clean TiN(100), MoO2Cl2 adsorbed on a full inhibitor layer of benzaldehyde (bound by benzaldehyde → benzaldehyde*; 2.2 per nm²), less one molecule per cell,, 1.78 nm² cell, gas at 10 Pa / transition-state theory on r2SCAN+rVV10 (remark: not checked against measurements; with estimated vibrations) / log₁₀ of the equilibrium fractional surface coverage of the undissociated molecule at 400 °C, reactions excluded 0.0
amorphous HfO2 surface with an OH density of 6.7 nm⁻², trimethylgallium adsorbed on a full inhibitor layer of butanethiol (bound by BuSH + OH* → C4H9S* + H2O; 3.3 per nm²), 1.19 nm² cell, gas at 10 Pa / transition-state theory on r2SCAN+rVV10 (remark: not checked against measurements; one patch of a glass that a learned potential made; with estimated vibrations) / log₁₀ of the equilibrium fractional surface coverage of the undissociated molecule at 250 °C, reactions excluded -6.4
pristine W(110), dichlorobis(cyclopentadienyl)hafnium adsorbed on a full inhibitor layer of butanethiol (bound by BuSH → C4H9S* + ½ H2; 6.1 per nm²), less one molecule per cell,, 1.48 nm² cell, gas at 10 Pa / transition-state theory on r2SCAN+rVV10 (remark: not checked against measurements; the reference layer relaxed to a lower form; with estimated vibrations) / log₁₀ of the equilibrium fractional surface coverage of the undissociated molecule at 250 °C, reactions excluded -8.6